Computed values

| Formula | Symmetry | Method | Remark | Heat of formation [eV/atom] |
|---|---|---|---|---|
| orthorhombic Ir$_2$PdLi$_3$ | Cmmm | DFT-LDA | doubtful: it includes the strain energy of another functional's geometry | 0.1 |
| rhombohedral Zn$_2$GaBiO$_6$ | R3 | RPA@r2SCAN | - | -1.5 |
| orthorhombic ZnSiN$_2$ | - | DFT (PBEsol) | - | -0.9 |
| SrCaO4 | P2/c | r2SCAN meta-GGA | - | -2.1 |